Simulation summary

Crystal & Space group & Theory & Result \\
\hline
BiPt₂O₄ & #88 & r2SCAN & computed band gap 0.0 eV \\
Na₄MnN₃ & #15 & r2SCAN & mean Bader basin volume (Na) 9.4 Å³; mean Bader basin volume (Mn) 15.2 Å³; mean Bader basin volume (N) 22.3 Å³ \\